LAK on r²SCAN geometries gives an H atom (of a hydroxyl; nearest O at 0.967 and 2.56 Å; its O has Zn at 2.05 Å (which has 4 O), Zn at 2.13 Å (4 O), In at 2.29 Å (6 O)) at interstitial H (charge -1; as a hydroxyl; nearest metals Zn at 2.5 Å, Zn at 2.6 Å, In at 2.8 Å, Ga at 3.0 Å and In at 3.2 Å) in amorphous mixed oxide of indium, gallium and zinc in the atomic proportions 2:1:3 (remark: such values missed their lab check, which had only other elements; a learned potential made the glass; it may ionize in a larger cell; metals trap two of the electrons, and in HSE06 such forms are almost never as stable as charge +1; includes a lasting rearrangement of the glass) an electric quadrupole coupling constant C_Q of the ²H nucleus of 0.303 MHz and an EFG asymmetry parameter η of 0.04. DFT (r2SCAN) gives an H atom (of a hydroxyl; nearest O at 0.981 and 2.02 Å; its O has Zn at 2.02 Å (which has 5 O), In at 2.19 Å (6 O), In at 2.56 Å (5 O); H at 2.29 Å) at two interstitial H from a split H2 (charge 0; as one H on metal and a hydroxyl; the metals nearest to either H are In at 1.7 Å, Zn at 2.5 Å, Ga at 2.6 Å, In at 2.6 Å and Ga at 3.0 Å) in amorphous mixed oxide of indium, gallium and zinc in the atomic proportions 2:1:1 (remark: such values missed their lab check, which had only other elements; a learned potential made the glass; the structure isn't a minimum in HSE06) an electric quadrupole coupling constant C_Q of the ²H nucleus of 0.250 MHz and an EFG asymmetry parameter η of 0.06. LAK on r²SCAN geometries gives an H atom (of a hydroxyl; nearest O at 0.989 and 1.73 Å; its O has In at 2.15 Å (which has 5 O), In at 2.17 Å (5 O), In at 2.52 Å (6 O)) at an O vacancy holding two H (charge +2; as one H on metal and a hydroxyl; the missing O was bonded to 4 In; nearest metals In at 2.0 Å, In at 2.3 Å, In at 2.4 Å, In at 2.9 Å and In at 4.0 Å) in amorphous In2O3 (remark: such values missed their lab check, which had only other elements; a learned potential made the glass) an electric quadrupole coupling constant C_Q of the ²H nucleus of 0.219 MHz and an EFG asymmetry parameter η of 0.09. LAK on r²SCAN geometries gives an H atom (neighbours In at 1.89 Å (which has 5 O), In at 2.02 Å (5 O), In at 2.18 Å (5 O); nearest O at 2.53 and 2.58 Å) at an O vacancy holding one H (charge +1; as H on metal; the missing O was bonded to 3 In and 1 Ga; nearest metals In at 2.2 Å, In at 2.2 Å, In at 2.2 Å, Ga at 2.3 Å and Ga at 4.0 Å) in amorphous In-Ga oxide (In:Ga = 2:1) (remark: such values missed their lab check, which had only other elements; a learned potential made the glass; the sign means little, as η is near 1) an electric quadrupole coupling constant C_Q of the ²H nucleus of -0.037 MHz and an EFG asymmetry parameter η of 0.89.